We ran PBEsol on MgAl$_{2}$SnO$_{6}$ (space group R32) and found that its hole eff. mass (directional harmonic avg.) is 0.647 m_e.
We ran r²SCAN on Ga$_{4}$N$_{2}$PAs (space group P3m1) and found that its DOS within ~0.2 eV of E$_{F}$ is 0.064 states/eV per atom.